First-principles data

- MgHgCd (I4mm): r2SCAN solar absorptivity of a planar surface 12 %, plasmonic FOM (−Re ε/Im ε) at 300 nm 3.44, optical reflectance for 300 nm light 83 %, light transmittance τ_v of a layer of thickness 10 nm under daylight illumination 21 %, reflectance difference between polarizations at 300 nm 2 points, second-highest principal plasma energy divided by the highest 1
- Mg2AlB6 (P6/mmm): r2SCAN solar absorptivity of a planar surface 38 %, plasmonic FOM (−Re ε/Im ε) at 555 nm 0.00, optical reflectance for 555 nm light 39 %, light transmittance τ_v of a layer of thickness 10 nm under daylight illumination 55 %, reflectance difference between polarizations at 555 nm 29 points, second-highest principal plasma energy divided by the highest 1
- Mg3CuZn5 (P-3m1): r2SCAN solar absorptivity of a planar surface 25 %, plasmonic FOM (−Re ε/Im ε) at 300 nm 1.99, optical reflectance for 300 nm light 76 %, light transmittance τ_v of a layer of thickness 10 nm under daylight illumination 12 %, reflectance difference between polarizations at 300 nm 4 points, second-highest principal plasma energy divided by the highest 1
- SrLaSi3 (Cmcm): r2SCAN solar absorptivity of a planar surface 49 %, plasmonic FOM (−Re ε/Im ε) at 300 nm 0.22, optical reflectance for 300 nm light 49 %, light transmittance τ_v of a layer of thickness 10 nm under daylight illumination 44 %, reflectance difference between polarizations at 300 nm 19 points, second-highest principal plasma energy divided by the highest 0.51
- ThB6 (thorium hexaboride) (Pm-3m): r2SCAN solar absorptivity of a planar surface 42 %, plasmonic FOM (−Re ε/Im ε) at 555 nm 0.00, optical reflectance for 555 nm light 27 %, light transmittance τ_v of a layer of thickness 10 nm under daylight illumination 59 %, reflectance difference between polarizations at 555 nm 0 points, second-highest principal plasma energy divided by the highest 1
- CaGeB (P-6m2): r2SCAN solar absorptivity of a planar surface 60 %, plasmonic FOM (−Re ε/Im ε) at 555 nm 0.00, optical reflectance for 555 nm light 23 %, light transmittance τ_v of a layer of thickness 10 nm under daylight illumination 66 %, reflectance difference between polarizations at 555 nm 1 points, second-highest principal plasma energy divided by the highest 1
- CaGaN (P4/nmm): r2SCAN solar absorptivity of a planar surface 53 %, plasmonic FOM (−Re ε/Im ε) at 633 nm 0.00, optical reflectance for 633 nm light 49 %, light transmittance τ_v of a layer of thickness 10 nm under daylight illumination 61 %, reflectance difference between polarizations at 633 nm 23 points, second-highest principal plasma energy divided by the highest 1
- Au2Tl2Br (I4/mmm): r2SCAN+rVV10 solar absorptivity of a planar surface 54 %, plasmonic FOM (−Re ε/Im ε) at 633 nm 0.00, optical reflectance for 633 nm light 30 %, reflectance difference between polarizations at 633 nm 19 points
- SrNi2Ge2 (I4/mmm): r2SCAN solar absorptivity of a planar surface 45 %, plasmonic FOM (−Re ε/Im ε) at 633 nm 0.00, optical reflectance for 633 nm light 37 %, light transmittance τ_v of a layer of thickness 10 nm under daylight illumination 36 %, reflectance difference between polarizations at 633 nm 10 points, second-highest principal plasma energy divided by the highest 1
- NbFeB (P-62m): r2SCAN solar absorptivity of a planar surface 43 %, plasmonic FOM (−Re ε/Im ε) at 633 nm 0.00, optical reflectance for 633 nm light 54 %
- KSbTe (Cmme): r2SCAN+rVV10 solar absorptivity of a planar surface 36 %, plasmonic FOM (−Re ε/Im ε) at 1064 nm 2.26, optical reflectance for 1064 nm light 65 %, light transmittance τ_v of a layer of thickness 10 nm under daylight illumination 62 %, reflectance difference between polarizations at 1064 nm 85 points
- KTaTe3 (P6_3/mmc): r2SCAN+rVV10 solar absorptivity of a planar surface 61 %, plasmonic FOM (−Re ε/Im ε) at 633 nm 0.24, optical reflectance for 633 nm light 41 %, light transmittance τ_v of a layer of thickness 10 nm under daylight illumination 62 %, reflectance difference between polarizations at 633 nm 26 points
- 211 MAX phase Zr2AlC: r2SCAN solar absorptivity of a planar surface 50 %, plasmonic FOM (−Re ε/Im ε) at 633 nm 0.00, optical reflectance for 633 nm light 45 %, light transmittance τ_v of a layer of thickness 10 nm under daylight illumination 34 %, reflectance difference between polarizations at 633 nm 6 points
- ζ-Nb4C3: r2SCAN solar absorptivity of a planar surface 43 %, plasmonic FOM (−Re ε/Im ε) at 633 nm 0.00, optical reflectance for 633 nm light 55 %, reflectance difference between polarizations at 633 nm 12 points, second-highest principal plasma energy divided by the highest 1
- CaMgIn (Pnma): r2SCAN solar absorptivity of a planar surface 38 %, plasmonic FOM (−Re ε/Im ε) at 350 nm 0.69, optical reflectance for 350 nm light 56 %, light transmittance τ_v of a layer of thickness 10 nm under daylight illumination 27 %, reflectance difference between polarizations at 350 nm 4 points, second-highest principal plasma energy divided by the highest 0.83
- Th2ScB6C3 (P6/mmm): r2SCAN solar absorptivity of a planar surface 49 %, plasmonic FOM (−Re ε/Im ε) at 633 nm 0.00, optical reflectance for 633 nm light 41 %, light transmittance τ_v of a layer of thickness 10 nm under daylight illumination 38 %, reflectance difference between polarizations at 633 nm 14 points
- Y5C3 (R-3m): r2SCAN+rVV10 solar absorptivity of a planar surface 62 %, plasmonic FOM (−Re ε/Im ε) at 633 nm 0.00, optical reflectance for 633 nm light 39 %, light transmittance τ_v of a layer of thickness 10 nm under daylight illumination 37 %, reflectance difference between polarizations at 633 nm 10 points, mean interband contribution to Im ε between 800 and 2500 nm 11.0
- LiAcSb2Se (P4/nmm): r2SCAN+rVV10 solar absorptivity of a planar surface 41 %, plasmonic FOM (−Re ε/Im ε) at 1064 nm 2.09, optical reflectance for 1064 nm light 66 %, light transmittance τ_v of a layer of thickness 10 nm under daylight illumination 66 %, reflectance difference between polarizations at 1064 nm 70 points
- LuCuSi (P6_3/mmc): r2SCAN solar absorptivity of a planar surface 43 %, plasmonic FOM (−Re ε/Im ε) at 633 nm 0.47, optical reflectance for 633 nm light 65 %, reflectance difference between polarizations at 633 nm 4 points, second-highest principal plasma energy divided by the highest 1
- MgPd4In3 (Im-3m): r2SCAN solar absorptivity of a planar surface 26 %, plasmonic FOM (−Re ε/Im ε) at 633 nm 2.47, optical reflectance for 633 nm light 78 %, light transmittance τ_v of a layer of thickness 10 nm under daylight illumination 61 %, reflectance difference between polarizations at 633 nm 0 points
- CsPbSn4 (P6/mmm): r2SCAN+rVV10 solar absorptivity of a planar surface 35 %, plasmonic FOM (−Re ε/Im ε) at 633 nm 0.92, optical reflectance for 633 nm light 64 %, light transmittance τ_v of a layer of thickness 10 nm under daylight illumination 40 %, reflectance difference between polarizations at 633 nm 47 points, second-highest principal plasma energy divided by the highest 1
- Ni3Zn2Si4 (P-3m1): r2SCAN solar absorptivity of a planar surface 32 %, plasmonic FOM (−Re ε/Im ε) at 633 nm 0.62, optical reflectance for 633 nm light 52 %, light transmittance τ_v of a layer of thickness 10 nm under daylight illumination 46 %, reflectance difference between polarizations at 633 nm 6 points, second-highest principal plasma energy divided by the highest 1
- CaMgTl (P-62m): r2SCAN solar absorptivity of a planar surface 36 %, plasmonic FOM (−Re ε/Im ε) at 300 nm 0.97, optical reflectance for 300 nm light 56 %, light transmittance τ_v of a layer of thickness 10 nm under daylight illumination 26 %, reflectance difference between polarizations at 300 nm 1 points
- BaPtAs (P213): r2SCAN solar absorptivity of a planar surface 57 %, plasmonic FOM (−Re ε/Im ε) at 633 nm 0.00, optical reflectance for 633 nm light 39 %, light transmittance τ_v of a layer of thickness 10 nm under daylight illumination 35 %